Computed values

1T-NbSe2 (P-3m1), sheet, 1 layer by SevenNet-0 (machine-learned potential) (remark: doubtful: it includes the strain energy of another functional's geometry) → E_form -0.81 eV per atom
(001) CrB-type calcium monosilicide surface, film 5.8 angstroms in thickness by PBE → surface energy per unit area 0.90 J m-2
CrTaO4 (chromium(III) tantalate) (#65), (100) face, film 9.8 angstroms in thickness by PBE (remark: doubtful) → maximum atom-resolved spin moment 2.467 Bohr magnetons
GeBi2Te4 (R3m), sheet, 1 layer by rev-vdW-DF2 (remark: doubtful) → E_vac − E_VBM 5.42 eV
Zn4GeSiO8 (I-4), neutral Zn vacancy, 28-atom cell by PBEsol → mean outward displacement of first-shell atoms from the defect site 0.089 angstrom, maximum change in position of a host atom 0.143 angstrom
Mo2Se3Te (#164), neutral missing Te atom (VTe), 36 atoms per supercell, pure elements as reference by PBE+D3(BJ) → formation energy 2.27 eV
InGaSe2 (P63mc) by PET-MAD-S 1.6+D3(BJ) (machine-learned potential) → stiffness matrix element C44 8.74 GPa
Al10CrW (#149), Ga-on-Al substitution (GaAl) (site 2 of 5), on 1 of 30 sublattice sites by r2SCAN → substitution energy 0.49 eV
Ag2SbPS6 (#8) by PBE+D3(BJ) → hole effective mass (harmonic mean over directions) 0.833 mₑ
Ti4NbAl2C3 (R3m), S substituting for C (site 1 of 3), 1 in 12 by r2SCAN (remark: doubtful: it includes the strain energy of another functional's geometry) → substitution energy 1.06 eV
CoB (cobalt monoboride) (#62), (001) face, film 5.8 angstroms in thickness by PBEsol → surface energy per unit area 3.55 J m-2
BaSnF4 (P4/nmm), sheet, 2 layers by HSE06@PBE → E_vac − E_CBM 1.96 eV